{"compound": "La3AlVS7(10-10) slab", "space_group": "#173", "system": "outermost layer S, subsurface S and La", "method": "DFT-r2SCAN", "empty surface states below conduction bottom [eV]": 0.19, "tensile surface stress averaged over directions [N/m]": 1.0}
{"compound": "CaVO2(10-14) slab", "space_group": "#166", "system": "outermost layer CaVO2, subsurface CaVO2", "method": "r2SCAN+U", "empty surface states below conduction bottom [eV]": 1.52, "tensile surface stress averaged over directions [N/m]": 2.3}
{"compound": "CaScO(BO3)", "space_group": "#62", "system": "(010) surface plane, outermost layer half a plane of CaScO(BO3), subsurface CaScO(BO3)", "method": "DFT-r2SCAN", "empty surface states below conduction bottom [eV]": 0.40, "tensile surface stress averaged over directions [N/m]": 0.4}
{"compound": "Ca5FeSi6O18", "space_group": "P-1", "system": "(001) surface, ending in Si over 2 O", "method": "r2SCAN+U", "empty surface states below conduction bottom [eV]": 0.11, "tensile surface stress averaged over directions [N/m]": 0.1}
{"compound": "Na4Fe2O5(001) slab", "space_group": "#14", "system": "outermost layer 2 Na, subsurface 2 O", "method": "r2SCAN+U", "empty surface states below conduction bottom [eV]": 0.13, "tensile surface stress averaged over directions [N/m]": 0.7}
{"compound": "bonshtedtite (sodium iron carbonophosphate)", "system": "(010) surface plane, outermost layer half a plane of Na, subsurface O", "method": "r2SCAN+U", "empty surface states below conduction bottom [eV]": 0.74, "tensile surface stress averaged over directions [N/m]": 0.4}
{"compound": "Ga3AlP4", "space_group": "I-42m", "system": "(001) surface, ending in half a plane of Ga over 2 P", "method": "DFT-r2SCAN", "empty surface states below conduction bottom [eV]": 0.65, "tensile surface stress averaged over directions [N/m]": -0.1}
{"compound": "LaMo2SbO9", "space_group": "C2/c", "system": "(10-1) surface, ending in Sb over half a plane of O, O, O, Mo, half a plane of O and MoO", "method": "DFT-r2SCAN", "empty surface states below conduction bottom [eV]": 0.12, "tensile surface stress averaged over directions [N/m]": 0.3}
{"compound": "Sr2CaSbN(110) slab", "space_group": "#123", "system": "outermost layer half a plane of Sr, subsurface CaSbN", "method": "r2SCAN+rVV10", "remark": "The ionisation energy lies outside the usual range, so it may be wrong", "empty surface states below conduction bottom [eV]": 0.28, "tensile surface stress averaged over directions [N/m]": 0.6}
{"compound": "Ca5Si2N6(11-1) slab", "space_group": "#12", "system": "outermost layer Ca (out of CaN), subsurface N (out of CaN) and Si", "method": "DFT-r2SCAN", "empty surface states below conduction bottom [eV]": 1.17, "tensile surface stress averaged over directions [N/m]": 0.5}
{"compound": "chalcopyrite Ga2AsP", "space_group": "I-42d", "system": "(102) surface, ending in Ga2AsP over Ga2AsP", "method": "DFT-r2SCAN", "empty surface states below conduction bottom [eV]": 0.43, "tensile surface stress averaged over directions [N/m]": 0.6}
{"compound": "Ba3Hf2S7", "space_group": "I4/mmm", "system": "(001) surface, ending in S over Ba", "method": "r2SCAN+rVV10", "empty surface states below conduction bottom [eV]": 0.16, "tensile surface stress averaged over directions [N/m]": 0.5}
{"compound": "Na2UO2(BO3)", "space_group": "#63", "system": "(110) surface plane, outermost layer O, subsurface O", "method": "r2SCAN+U", "empty surface states below conduction bottom [eV]": 0.36, "tensile surface stress averaged over directions [N/m]": 0.5}
{"compound": "strontium magnesium tantalate(0001) slab", "space_group": "#164", "system": "outermost layer half a plane of Mg, subsurface SrO3", "method": "DFT-r2SCAN", "empty surface states below conduction bottom [eV]": 0.75, "tensile surface stress averaged over directions [N/m]": -1.1}
{"compound": "La2IrO5", "space_group": "I4/m", "system": "(101) surface, ending in O over O and La", "method": "DFT-r2SCAN", "empty surface states below conduction bottom [eV]": 0.14, "tensile surface stress averaged over directions [N/m]": 0.6}
{"compound": "GaAl4Sb5", "space_group": "Imm2", "system": "(110) surface, ending in half a plane of Ga over Sb", "method": "r2SCAN+rVV10", "empty surface states below conduction bottom [eV]": 0.59, "tensile surface stress averaged over directions [N/m]": 1.5}
{"compound": "Cs3AlAs2(001) slab", "space_group": "#14", "system": "outermost layer Cs, subsurface Cs and As", "method": "r2SCAN+rVV10", "empty surface states below conduction bottom [eV]": 0.17, "tensile surface stress averaged over directions [N/m]": 0.2}
{"compound": "KNaCuSi4O10(001) slab", "space_group": "#2", "system": "outermost layer 2 O, subsurface NaCu", "method": "DFT-r2SCAN", "empty surface states below conduction bottom [eV]": 0.75, "tensile surface stress averaged over directions [N/m]": -0.7}
{"compound": "CaNiP2O7", "space_group": "P-1", "system": "(100) surface, ending in O over O and O", "method": "r2SCAN+U", "empty surface states below conduction bottom [eV]": 0.35, "tensile surface stress averaged over directions [N/m]": 1.4}
{"compound": "orthorhombic thulium orthoferrite(001) slab", "system": "outermost layer O, subsurface 2 O and Tm", "method": "r2SCAN+U", "remark": "4f levels left out", "empty surface states below conduction bottom [eV]": 0.19, "tensile surface stress averaged over directions [N/m]": 4.9}
{"compound": "Na14Mn2O9(10-10) slab", "space_group": "#147", "system": "outermost layer Na, subsurface NaO", "method": "r2SCAN+U", "empty surface states below conduction bottom [eV]": 0.19, "tensile surface stress averaged over directions [N/m]": 0.4}
{"compound": "BaNb4O11", "space_group": "P6322", "system": "(10-12) surface, ending in O over O and 2 Nb", "method": "DFT-r2SCAN", "empty surface states below conduction bottom [eV]": 0.26, "tensile surface stress averaged over directions [N/m]": -0.4}
{"compound": "β-copper pyrovanadate(11-1) slab", "space_group": "#15", "system": "outermost layer CuO3, subsurface CuO", "method": "DFT-r2SCAN", "empty surface states below conduction bottom [eV]": 0.53, "tensile surface stress averaged over directions [N/m]": 1.1}
{"compound": "LiCa2C3H(201) slab", "space_group": "#127", "system": "outermost layer half a plane of H, subsurface C", "method": "DFT-r2SCAN", "empty surface states below conduction bottom [eV]": 0.14, "tensile surface stress averaged over directions [N/m]": 0.0}